Formula & System & Theory & Wiberg bond order from W to the ligand's alcohol O & Wiberg bond order from W to the ligand's carboxyl O & Lowest Wiberg bond order from W to oxo & Highest Wiberg bond order from W to oxo & Wiberg bond order from W to hydroxide & Wiberg bond order from W to water \\
\hline
[WO2(C3H4O3)(OH)(H2O)]- (solvent: water) & distorted octahedral, singlet, ligand bound by 1 alcohol O and 1 carboxyl O; ligand, in any protonation state: L-lactate & ωB97M-V/SMD//B3LYP-D4 with no outer waters & 0.73 & 0.35 & 1.56 & 1.63 & 0.74 & 0.17 \\